DFT results

crystal & symmetry & theory & remark & mixing enthalpy with respect to C2/m In$_2$Si$_2$O$_7$ and C2/m Lu$_2$Si$_2$O$_7$ [meV per atom] \\
\hline
monoclinic InLuO$_7$Si$_2$ & #5 & r2SCAN+D3(BJ) & doubtful: it includes the strain energy of another functional's geometry & 5.216 \\